Calculated properties

α-LiFeO2-type lithium indium oxide
functional: r²SCAN
elastic stiffness constant C11: 230 GPa
elastic stiffness constant C12: 129 GPa
elastic stiffness constant C13: 76.0 GPa
elastic stiffness constant C33: 95.4 GPa
elastic stiffness constant C44: 76.7 GPa
elastic stiffness constant C66: 91.5 GPa